Calculated properties

crystal & space group & system & functional & remark & result \\
\hline
all-amorphous Al2O3-on-In3GaZn2O8 stack & - & O atom (bonded to 1 N at 1.39 Å and 2 Ga at 1.92 to 2.02 Å; bonded to the added N; 1.9 Å into the amorphous In3GaZn2O8 from the interface) at an O vacancy with added NH (charge +6; 0.6 Å into the amorphous In3GaZn2O8 from the interface) in a stack & HSE06 ΔSCF & atoms' shifts narrowly missed their lab check; one small model of the interface; includes a wider rearrangement of the stack; an unsure alignment; atoms move off their sites; the passivant doesn't stay bonded at the defect & O 1s core-level shift with respect to the mean binding energy in the interior of a-In3GaZn2O8 without the defect 4.47 eV \\
a-In–Ga–Zn–O with cation ratio In:Ga:Zn = 2:1:1 & - & O atom (neighbours Ga at 1.93 Å (which has 4 O), Zn at 1.95 Å (4 O), In at 2.14 Å (6 O); 2.53 Å from the defect) at an O vacancy holding one H (charge -1; as H on metal; the missing O was bonded to 1 In, 1 Ga and 1 Zn; nearest metals Zn at 1.5 Å, Ga at 1.8 Å, In at 2.0 Å, Ga at 2.7 Å and Zn at 3.5 Å) & r²SCAN ΔSCF & not checked against measurements; a learned potential made the glass; the structure isn't a minimum in HSE06; it may ionize in a larger cell; metals trap two of the electrons, and in HSE06 such forms are almost never as stable as charge +1; without the cell's charged background, about 0.2 eV higher per unit of positive charge & EB(O 1s) − ⟨EB(O 1s, defect-free film)⟩ -0.62 eV \\
SiO2 on (001)-oriented Si0.75Ge0.25 strained to match the silicon lattice & - & O atom (bonded to 2 Si at 1.64 to 1.66 Å with an angle of 161°; 2.6 Å from the defect's centre; 2.9 Å into the amorphous SiO2 from the interface) at an O vacancy (charge 0; 2.2 Å into the amorphous SiO2 from the interface) in a stack & r²SCAN ΔSCF on HSE06 geometries & atoms' shifts narrowly missed their lab check; one small model of the interface; the alloy is an ordered stand-in & O 1s core-level shift with respect to the mean binding energy in the interior of a-SiO2 without the defect -0.23 eV \\
orthorhombic Hf0.5Zr0.5O2(100) on amorphous SiO2 & - & O atom (bonded to 1 Si at 1.63 Å, 1 Hf at 2.08 Å and 1 Zr at 2.34 Å; 3.2 Å from the defect's centre; at the interface) at an O vacancy with added F (charge 0; spin moment 1 μB; 0.7 Å into the orthorhombic Hf0.5Zr0.5O2 from the interface) in a stack & HSE06 ΔSCF & atoms' shifts narrowly missed their lab check; one small model of the interface; the alloy is an ordered stand-in; the mean of any spin-split line & O 1s chemical shift relative to the same atom in the absence of the defect -0.18 eV \\
amorphous In-Ga-O with In:Ga = 3:1 & - & O atom (neighbours Ga at 1.91 Å (which has 4 O), In at 2.25 Å (5 O), In at 2.26 Å (5 O), In at 2.53 Å (6 O); 3.18 Å from the defect) at an O vacancy (charge +2; the missing O was bonded to 2 In and 2 Ga; nearest metals Ga at 2.3 Å, In at 2.3 Å, Ga at 2.4 Å, In at 2.6 Å and Ga at 3.4 Å) & r²SCAN ΔSCF & not checked against measurements; a learned potential made the glass; includes a lasting rearrangement of the glass; without the cell's charged background, about 0.2 eV higher per unit of positive charge & EB(O 1s) − ⟨EB(O 1s, defect-free film)⟩ 0.79 eV \\
tetragonal SrTiO3 & I4/mcm & Au on Ti's site, charge +1, atom: O with 1 Au at 1.98 Å, 1 Ti at 2.01 Å and 4 Sr at 2.58 to 3.00 Å, 2.0 Å from the defect & HSE06 ΔSCF on r²SCAN geometries & such values missed their lab check & O 1s core-level shift relative to the same site in the perfect crystal 0.59 eV; ΔEB(O 1s) relative to the perfect-crystal O site average 0.58 eV \\
a-In–Ga–Zn–O with cation ratio In:Ga:Zn = 2:1:3 & - & O atom (neighbours Zn at 1.98 Å (which has 4 O), Zn at 1.98 Å (4 O), Zn at 2.09 Å (4 O), In at 2.10 Å (5 O); 2.54 Å from the defect) at an O vacancy (charge +2; the missing O was bonded to 1 In, 1 Ga and 2 Zn; nearest metals Zn at 2.1 Å, Zn at 2.3 Å, In at 2.4 Å, Ga at 2.4 Å and Zn at 3.3 Å) & LAK ΔSCF on r²SCAN geometries & not checked against measurements; a learned potential made the glass; without the cell's charged background, about 0.2 eV higher per unit of positive charge & EB(O 1s) − ⟨EB(O 1s, defect-free film)⟩ 0.34 eV \\
hydroxylated (-111) surface of monoclinic HfO2 with 2.3 terminal and 2.3 bridging OH groups per nm² & - & O atom (in C12H27HfO3; bonded to C and Hf) of the adsorbed product of the step O-H* + Hf(OtBu)4 → O-Hf(OtBu)3* + tBuOH, surface coverage 0.76 nm⁻² & HSE06 ΔSCF on r²SCAN+rVV10 geometries & not checked against measurements; the product may have lower forms & core-level O 1s binding-energy shift (relative to O bonded to C and Hf in gaseous Hf(OtBu)4) -0.06 eV \\
a-In–Ga–Zn–O with cation ratio In:Ga:Zn = 1:1:4 & - & O atom (neighbours Ga at 1.92 Å (which has 4 O), Zn at 1.96 Å (4 O), Zn at 2.03 Å (3 O), Zn at 2.15 Å (5 O); 2.89 Å from the defect) at an O vacancy (charge 0; the missing O was bonded to 1 Ga and 2 Zn; nearest metals Ga at 1.5 Å, Zn at 1.7 Å, Zn at 2.2 Å, Zn at 3.1 Å and Zn at 3.2 Å) & HSE06 ΔSCF on r²SCAN geometries & not checked against measurements; a learned potential made the glass & EB(O 1s) − ⟨EB(O 1s, defect-free film)⟩ 0.22 eV \\
amorphous In-Ga-Zn oxide (In:Ga:Zn = 4:1:1) & - & O atom (neighbours In at 2.09 Å (which has 6 O), In at 2.10 Å (5 O), In at 2.11 Å (6 O)), defect-free, quenched sample 5 & LAK ΔSCF on r²SCAN geometries & not checked against measurements; a learned potential made the glass & EB(O 1s) − ⟨EB(O 1s, defect-free film)⟩ -0.39 eV \\
H–Si(100)(2×1) with one Si–H bond per dimer atom & - & O atom (in C5H7CuO2; bonded to C and Cu; one of 2 alike) of the adsorbed product of the step Si-H* + Cu(acac)2 → Si-Cu(acac)* + Hacac, surface coverage 0.85 nm⁻² & PBEsol ΔSCF on r²SCAN+rVV10 geometries & not checked against measurements; the product may have lower forms & oxygen 1s core-electron binding energy shift (ΔCEBE) from O bonded to 2 H in gaseous H2O -4.03 eV \\
Al2O3/4H-SiC(0001) & - & O atom (bonded to 4 Al at 1.88 to 2.02 Å; 4.5 Å from the defect's centre; 2.8 Å into the amorphous Al2O3 from the interface at the Si face (0001) of 4H-SiC) at interstitial H (charge +1; 1.2 Å into the amorphous Al2O3 from the interface at the Si face (0001) of 4H-SiC) in a stack & PBEsol ΔSCF on HSE06 geometries & atoms' shifts narrowly missed their lab check; one small model of the interface & O 1s core-level shift with respect to the mean binding energy in the interior of a-Al2O3 without the defect 0.11 eV; oxygen 1s chemical shift excluding final-state screening, referred to the average photoemission line inside the amorphous Al2O3 film without the defect 0.45 eV; screening contribution to the O 1s binding-energy shift with respect to the average inside the a-Al2O3 without the defect -0.34 eV \\